Task: estimate the harmonic transition-state theory on RPBE//rev-vdW-DF2 result for the reaction Rh(C2H4)(Cp)* → Rh(C2H4)* + (Cp)* on Rh(211) (remark: an adsorbate's ring lies on the surface, and has nearly left its metal; no saddle, as the path falls straight to the products).
Answer: log10 of the forward rate coefficient in s⁻¹ at 200 °C 12.1, log10 of the forward rate coefficient in s⁻¹ at 300 °C 12.3 and log10 of the forward rate coefficient in s⁻¹ at 400 °C 12.3

Q: What does harmonic transition-state theory on RPBE//rev-vdW-DF2 give for the reaction Ru(PhEt)(chd)* → Ru(cyclo[C(CH2CH2)CHCHCHCHCH])(chd)* + H* on Ru(10-15) precovered with 11.8 H per nm² (1.69 nm² cell, PhEt: ethylbenzene, chd: 1,3-cyclohexadiene) (remark: an adsorbate's ring lies on the surface, and has nearly left its metal; may be too fast, as any rise to the separated fragments isn't counted)?
A: The log10 of the forward rate coefficient in s⁻¹ at 200 °C is 1.9, the log10 of the forward rate coefficient in s⁻¹ at 300 °C is 3.7 and the log10 of the forward rate coefficient in s⁻¹ at 400 °C is 5.0.

Q: What does harmonic transition-state theory on rev-vdW-DF2 give for the reaction Ir(acac)(CO)2* → Ir(acac)(CO)* + CO* on Ir(211) precovered with 1.6 acac per nm² (1.82 nm² cell, acac: acetylacetonate) (remark: this method missed its lab check on clean surfaces' barriers; the layer rearranges into a higher form than its reference, and a lower one may exist; the layer has a lower arrangement that the search missed; the search may have missed a lower arrangement of the layer; may be too fast, as any rise to the separated fragments isn't counted)?
A: The log10 of the forward rate coefficient in s⁻¹ at 200 °C is 12.8, the log10 of the forward rate coefficient in s⁻¹ at 300 °C is 12.8 and the log10 of the forward rate coefficient in s⁻¹ at 400 °C is 12.8.

Q: What does harmonic transition-state theory on RPBE//rev-vdW-DF2 give for the dissociation of adsorbed CH₃CH₂OH into adsorbed CH₃CH₂O and H on Mo(110) with 2.3 preadsorbed Cp ligands per nm² (slab area 1.75 × 10⁻¹⁴ cm² per cell) (remark: the reactant is unbound in this method, so this means little)?
A: The log10 of the forward rate coefficient in s⁻¹ at 200 °C is 11.3, the log10 of the forward rate coefficient in s⁻¹ at 300 °C is 11.6 and the log10 of the forward rate coefficient in s⁻¹ at 400 °C is 11.9.

Task: estimate the harmonic transition-state theory on RPBE//rev-vdW-DF2 result for the reaction Hf(CH3O)(MeCp)2(CH3)* → Hf(CH3O)(MeCp)2(CH2)* + H* on Hf/N-terminated HfN(100) (remark: the reactant is unbound in this method, so this means little).
Answer: log10 of the forward rate coefficient in s⁻¹ at 200 °C 1.9, log10 of the forward rate coefficient in s⁻¹ at 300 °C 3.8 and log10 of the forward rate coefficient in s⁻¹ at 400 °C 5.1

Q: What does harmonic transition-state theory on r2SCAN+rVV10//rev-vdW-DF2 give for ZrCl₂* → ZrCl* + Cl* over the clean Al-terminated D023-ZrAl₃(110) surface (remark: the same calculation in rev-vdW-DF2 missed its lab check on barriers)?
A: The log10 of the forward rate coefficient in s⁻¹ at 200 °C is 4.4, the log10 of the forward rate coefficient in s⁻¹ at 300 °C is 5.8, the log10 of the forward rate coefficient in s⁻¹ at 400 °C is 6.8 and the log10 of the reverse rate constant in s⁻¹ at 300 °C, per site at unit coverages is 7.0.

Task: estimate the harmonic transition-state theory on r2SCAN+rVV10//rev-vdW-DF2 result for the elementary step *SiClF → *SiCl + *F on tetragonal-phase MoSi₂(110) with mixed Mo/Si termination (remark: the same calculation in rev-vdW-DF2 missed its lab check on barriers).
Answer: log10 of the forward rate coefficient in s⁻¹ at 200 °C 2.8, log10 of the forward rate coefficient in s⁻¹ at 300 °C 4.6, log10 of the forward rate coefficient in s⁻¹ at 400 °C 5.9 and log10 of the reverse rate constant in s⁻¹ at 300 °C, per site at unit coverages 7.4

Q: What does harmonic transition-state theory on r2SCAN+rVV10//rev-vdW-DF2 give for the reaction Al(CH3CH(CH2)CH3)(hfac)* → Al(CH3CH(CH2)CH3)* + hfac* on Al/Cu-terminated θ-CuAl2(101) (hfac: hexafluoroacetylacetonate) (remark: the same calculation in rev-vdW-DF2 missed its lab check on barriers; the saddle has no imaginary mode on a rigid slab)?
A: The log10 of the forward rate coefficient in s⁻¹ at 200 °C is -1.1, the log10 of the forward rate coefficient in s⁻¹ at 300 °C is 1.5 and the log10 of the forward rate coefficient in s⁻¹ at 400 °C is 3.3.